Computed values

With GGA-PBEsol, we obtain for Ca₂AuZn₂ intermetallic (Immm) a crystal density of 6.210 g/cc, an average nearest-neighbor distance of 2.792 Å, a length of lattice vector a of 4.567 Å, a cell parameter along the b axis of 5.192 Å, a c-axis length of 9.198 Å and a mean Au-site bond distance (CN = 4) of 2.643 Å. With HSE, we obtain for the hafnium platinum nickel germanide Hf₃Pt₂NiGe₃ (P3m1) a crystal density of 12.09 g/cc, an average nearest-neighbor distance of 2.575 Å, a length of lattice vector a of 4.271 Å, a c-axis length of 10.46 Å and an average distance from the Hf site to the atoms in its nearest-neighbour shell of 2.732 Å. With GGA-PBEsol, we obtain for Pb₆S₃SeTe₂ (Cm) a crystal density of 6.661 g/cc, an average nearest-neighbor distance of 2.874 Å, a length of lattice vector a of 15.86 Å, a cell parameter along the b axis of 4.502 Å, a c-axis length of 11.78 Å and a β angle of the conventional unit cell of 97.18 °. With r²SCAN, we obtain for NbNi2Ag3Al2 (P3m1) a crystal density of 7.921 g/cc, an average nearest-neighbor distance of 2.530 Å, a length of lattice vector a of 4.227 Å, a c-axis length of 7.965 Å and an average distance from the Ag site to the atoms in its nearest-neighbour shell of 2.764 Å. Calculations on NbPtIn intermetallic (P6̄2m) with GGA-PBEsol yield a crystal density of 12.83 g/cc, an average nearest-neighbor distance of 2.785 Å, a length of lattice vector a of 7.793 Å, a c-axis length of 2.973 Å and a mean Nb-site bond distance (CN = 11) of 2.948 Å. With r²SCAN, we obtain for MgAg₂TeSe₄ (Imma) (Imma configuration, 62% heteroatomic pairs) a crystal density of 6.374 g/cc, an average nearest-neighbor distance of 2.786 Å, a length of lattice vector a of 7.951 Å, a cell parameter along the b axis of 11.25 Å and a c-axis length of 7.964 Å. With HSE, we obtain for the magnesium copper chloride MgCuCl₃ (R3̄) a crystal density of 2.780 g/cc, an average nearest-neighbor distance of 2.318 Å, a length of lattice vector a of 6.384 Å, a c-axis length of 19.72 Å and a mean Cu-site bond distance (CN = 3) of 2.271 Å. Calculations on the gold copper aluminum telluride Au₂CuAlTe₄ (P1) with r²SCAN yield a crystal density of 7.222 g/cc, an average nearest-neighbor distance of 2.614 Å, a length of lattice vector a of 7.545 Å, a cell parameter along the b axis of 7.561 Å and a c-axis length of 8.583 Å. With r²SCAN, we obtain for the ruthenium vanadium molybdenum nitride RuVMo₂N₂ (Amm2) a crystal density of 8.806 g/cc, an average nearest-neighbor distance of 1.979 Å, a length of lattice vector a of 2.853 Å, a cell parameter along the b axis of 7.269 Å, a c-axis length of 6.763 Å and a mean Ru-site bond distance (CN = 3) of 2.048 Å. Calculations on lanthanum diantimonide (LaSb₂) (P4/nmm) with GGA-PBEsol yield a crystal density of 7.253 g/cc, an average nearest-neighbor distance of 3.204 Å, a length of lattice vector a of 4.523 Å, a c-axis length of 8.561 Å and a mean La-site bond distance (CN = 9) of 3.299 Å. With GGA-PBEsol, we obtain for KSbTe₂ (R3m) a crystal density of 4.950 g/cc, an average nearest-neighbor distance of 3.179 Å, a length of lattice vector a of 4.414 Å, a c-axis length of 24.82 Å and a mean K-site bond distance (CN = 6) of 3.516 Å. Calculations on W₄Se₅O₃ (Cm) with r2SCAN+D3(BJ) yield a crystal density of 9.371 g/cc, an average nearest-neighbor distance of 2.240 Å, a length of lattice vector a of 25.62 Å, a cell parameter along the b axis of 3.109 Å, a c-axis length of 5.285 Å and a β angle of the conventional unit cell of 97.24 °. Calculations on Ba₂C₂Cl (C2/c) with r²SCAN yield a crystal density of 4.191 g/cc, an average nearest-neighbor distance of 2.267 Å, a length of lattice vector a of 15.43 Å, a cell parameter along the b axis of 4.579 Å, a c-axis length of 7.673 Å and a β angle of the conventional unit cell of 102.4 °. Calculations on HfCrIr6 (P4/mmm) with GGA-PBEsol yield a crystal density of 20.09 g/cc, an average nearest-neighbor distance of 2.662 Å, a length of lattice vector a of 5.471 Å, a c-axis length of 3.822 Å and a mean Hf-site bond distance (CN = 12) of 2.765 Å. Calculations on Sn₄CSi₃ (Amm2) with r²SCAN yield a crystal density of 4.881 g/cc, an average nearest-neighbor distance of 2.322 Å, a length of lattice vector a of 4.070 Å, a cell parameter along the b axis of 8.229 Å, a c-axis length of 11.60 Å and a mean C-site bond distance (CN = 4) of 2.316 Å. Calculations on RuRh₂Al₃ intermetallic (P4/mmm) with r²SCAN yield a crystal density of 8.129 g/cc, an average nearest-neighbor distance of 2.560 Å, a length of lattice vector a of 2.980 Å, a c-axis length of 8.921 Å and an average distance from the Al site to the atoms in its nearest-neighbour shell of 2.709 Å. With GGA-PBEsol, we obtain for LiAgGeN₂ (P4̄m2) a crystal density of 6.037 g/cc, an average nearest-neighbor distance of 2.016 Å, a length of lattice vector a of 3.382 Å, a c-axis length of 5.181 Å and a mean Ge-site bond distance (CN = 4) of 1.926 Å. With r²SCAN, we obtain for Nb6Pt7 (R-3m) a crystal density of 14.75 g/cc, an average nearest-neighbor distance of 2.681 Å, a length of lattice vector a of 5.218 Å, a c-axis length of 27.55 Å and an average distance from the Pt site to the atoms in its nearest-neighbour shell of 2.805 Å. With GGA-PBEsol, we obtain for BaFe2N4O14 (C2/c) a crystal density of 3.144 g/cc, an average nearest-neighbor distance of 1.411 Å, a length of lattice vector a of 9.805 Å, a cell parameter along the b axis of 11.48 Å, a c-axis length of 9.973 Å and a β angle of the conventional unit cell of 95.29 °. Calculations on In₈Bi₂AsP₃ (Pm) with r²SCAN yield a crystal density of 7.090 g/cc, an average nearest-neighbor distance of 2.808 Å, a length of lattice vector a of 6.979 Å, a cell parameter along the b axis of 3.994 Å, a c-axis length of 12.84 Å and a β angle of the conventional unit cell of 100.3 °. With r²SCAN, we obtain for AlB₄NP₄ (R3m) a crystal density of 2.882 g/cc, an average nearest-neighbor distance of 1.901 Å, a shortest P–X distance (X in the first shell) of 1.937 Å and a first-shell P bond distance (max.) of 1.975 Å. Calculations on the niobium titanium tantalum carbide Nb₂TiTa₂C₅ (R3m) with GGA-PBEsol yield a crystal density of 10.09 g/cc, an average nearest-neighbor distance of 2.202 Å, a length of lattice vector a of 3.128 Å, a c-axis length of 38.20 Å and a mean Nb-site bond distance (CN = 6) of 2.224 Å. Calculations on ordered Zr₀.₈Ti₀.₂Mg (P4/mmm) with r²SCAN yield a crystal density of 4.185 g/cc, an average nearest-neighbor distance of 3.006 Å, a length of lattice vector a of 3.481 Å, a c-axis length of 17.49 Å and an average distance from the Mg site to the atoms in its nearest-neighbour shell of 3.119 Å. With HSE, we obtain for the lead niobium oxide Pb₂Nb₂O₇ (C2/m) a crystal density of 5.934 g/cc, an average nearest-neighbor distance of 1.962 Å, a length of lattice vector a of 6.769 Å, a cell parameter along the b axis of 10.37 Å, a c-axis length of 5.814 Å and a β angle of the conventional unit cell of 102.4 °. With HSE, we obtain for InAl₂P₂Bi (Imm2) a crystal density of 4.780 g/cc, an average nearest-neighbor distance of 2.488 Å, a length of lattice vector a of 4.127 Å, a cell parameter along the b axis of 4.178 Å, a c-axis length of 17.72 Å and a mean Bi-site bond distance (CN = 4) of 2.740 Å. Calculations on the lanthanum copper nickel germanide LaCuNiGe₂ (I4̄m2) with GGA-PBEsol yield a crystal density of 7.841 g/cc, an average nearest-neighbor distance of 2.563 Å, a length of lattice vector a of 4.172 Å, a c-axis length of 9.889 Å and a mean La-site bond distance (CN = 16) of 3.226 Å. Calculations on the barium strontium zirconium sulfide BaSrZrS₄ (P2₁/m) with HSE yield a crystal density of 3.558 g/cc, an average nearest-neighbor distance of 2.578 Å, a length of lattice vector a of 7.169 Å, a cell parameter along the b axis of 7.043 Å, a c-axis length of 8.627 Å and a β angle of the conventional unit cell of 107.8 °. With r²SCAN, we obtain for Ti₂IrPtNi₂Tl₂ (P4̄m2) a crystal density of 13.35 g/cc, an average nearest-neighbor distance of 2.723 Å, a length of lattice vector a of 4.619 Å, a c-axis length of 5.885 Å and a mean Tl-site bond distance (CN = 8) of 2.738 Å. With rev-vdW-DF2, we obtain for Ta₃AsS₆ (P2₁/m) a crystal density of 7.214 g/cc, an average nearest-neighbor distance of 2.450 Å, a length of lattice vector a of 10.93 Å, a cell parameter along the b axis of 3.433 Å, a c-axis length of 11.16 Å and a β angle of the conventional unit cell of 117.1 °. Calculations on MgIn2S4 (P63mc) with rev-vdW-DF2 yield a crystal density of 3.816 g/cc, an average nearest-neighbor distance of 2.496 Å, a length of lattice vector a of 3.995 Å, a c-axis length of 24.06 Å and a mean Mg-site bond distance (CN = 4) of 2.441 Å. Measurements on MgIn2S4 (spinel, Fd-3m) find a density of 4.132 g/cm³ (X-ray density). Calculations on C₁₀H₈Br₂Cl₂Sb₂Pt (P1̄) with r2SCAN+D3(BJ) yield a crystal density of 3.647 g/cc, an average nearest-neighbor distance of 1.400 Å, a length of lattice vector a of 3.951 Å, a cell parameter along the b axis of 8.614 Å, a c-axis length of 10.75 Å and a mean Sb-site bond distance (CN = 2) of 2.039 Å. With GGA-PBEsol, we obtain for MgCd3Zn2Te6 (P3m1) a crystal density of 5.446 g/cc, an average nearest-neighbor distance of 2.727 Å, a length of lattice vector a of 4.468 Å, a c-axis length of 22.19 Å and a mean Te-site bond distance (CN = 4) of 2.750 Å.